Calculated properties

When a substitutional manganese impurity at the germanium site (Mn_Ge) in Fe3Ge [Fm-3m, no. 225] (1 in 8) is calculated with r²SCAN, the length of lattice vector a is 5.760 Å, the doped-site bond distance d_avg, averaged over the 8 nearest neighbours is 2.485 Å and the change in average atomic volume is 0.387 %.
When ScZr4Cu [P4/mmm] is calculated with GGA-PBEsol, the ΔE_f is -0.05 eV atom⁻¹.